Simulation summary

| compound | symmetry | system | functional | remark | result |
|---|---|---|---|---|---|
| ordered Hf$_{0.5}$Zr$_{0.5}$O$_{2}$ | Pc | scandium substituting for hafnium complexed with an oxygen monovacancy (Sc$_\text{Hf}$–V$_\text{O}$), O position, neighbour shell 2 Hf + 2 Zr averaging 2.19 Å, spin moment 1 μB at q = -2, 0 μB at q = -3, metastable at q = -3 | r2SCAN | the pair isn't bound at some charges; one charge would lose its carrier to a band; from an extrapolated curve; such barriers missed their lab check, and real ones can be far lower | Marcus capture barrier (electron capture at charge -2) 0.29 eV |
| zinc-blende GaAs | F-43m | S on As's site next to a vacancy of As, net spin 1 μB at charge +1 and 0 μB at charge 0 | r2SCAN | one charge is never the lowest (negative U); other motions may carry the capture; one vibration describes it poorly; from an extrapolated curve; such barriers missed their lab check, and real ones can be far lower | Marcus capture barrier (electron capture at charge +1) 0.15 eV |